Computed values

Compound; Symmetry; System; Theory; Remark; Result; experimental value
VGa3O6; #12; -; r²SCAN+U; the magnetic order is undecided; net magnetic moment 0.2 μB/atom; -
Ti2CuSbO6; #65; -; r²SCAN+rVV10; -; formation energy -2.3 eV/atom; -
Ba3Fe2Sc2As2O5; I4/mmm; double counting: following, bands: pbesol, kelvin: 600; PBEsol+DMFT at 600 K, paramagnetic; -; "paramagnet's gap by DMFT 0.0 eV; lasting local moment by DMFT 3.40 μB; instantaneous local moment by DMFT 3.51 μB"; -
SOD-zinc(II) oxide; -; -; r2SCAN; -; formation energy -1.5 eV/atom; ZnO (P63mc): formation enthalpy = -349.6 kJ/mol, or -1.812 eV/atom
Be5BaP4; #119; -; r2SCAN; -; bulk modulus 82 GPa; -
CoLi2O2; #73; -; r²SCAN+U; -; formation energy -1.7 eV/atom; -
Al5In4Be4LiSi6N20; #7; -; G0W0 from r²SCAN, before the exciton; -; calculated band gap by G0W0, before the exciton 4.98 eV; -
V4CoNi3Te8; #6; -; r²SCAN+rVV10; -; "density 6.88 g/cm³; energy above competing phases 44 meV/atom; cohesive energy 4.09 eV/atom; states at Fermi level 0.20 per eV per atom"; -
ScCuO; #147; -; r2SCAN; -; formation energy -2.1 eV/atom; -
Zn2TiWN4; R3m; -; r2SCAN; -; net magnetic moment 0.0 μB/atom; -
Ga2Cu3P4; #111; -; r²SCAN+rVV10; -; formation energy -0.1 eV/atom; -
Ti3AlN5; #12; -; r2SCAN; -; volume 10 Å³/atom; -
Ag2Mg3; #139; nonmagnetic calculation; r2SCAN; -; "density 5.08 g/cm³; cohesive energy 2.35 eV/atom; states at Fermi level 0.261 per eV per atom"; -
Ru2CaO5; #14; -; r2SCAN; the magnetic order is undecided; net magnetic moment 0.2 μB/atom; -
Ca2MoO4; Fd-3m; -; r2SCAN; -; "shear modulus 42 GPa; Young's modulus 113 GPa"; -
WIr2O6 (032) surface; #13; -; r2SCAN; -; work function 5.0 eV; -